When InGaP<sub>2</sub>(112) [zincblende (110)] deposited on ScPtSb(110) is calculated with r²SCAN+rVV10 with HSE06 band edges, the band offset VBM(InGaP<sub>2</sub>) − VBM(ScPtSb) is -1.09 eV and the band offset CBM(InGaP<sub>2</sub>) − CBM(ScPtSb) is -0.08 eV.

When I-42d MgGeAs2(110) on I-42d MgSiAs2(110) is calculated with hybrid DFT (HSE06) (remark: not checked against measurements), the band offset VBM(MgGeAs<sub>2</sub>) − VBM(MgSiAs<sub>2</sub>) is 0.19 eV and the band offset CBM(MgGeAs<sub>2</sub>) − CBM(MgSiAs<sub>2</sub>) is -0.04 eV.